First-principles data

compound, symmetry, theory, result
Ti3Ge5As, C2, r²SCAN, mean Ti-site bond distance (CN = 10) 2.773 Å
CuGaSTe, P-3m1, DFT-LDA, density of states within about 0.2 eV of the Fermi energy 0.604 states/eV per atom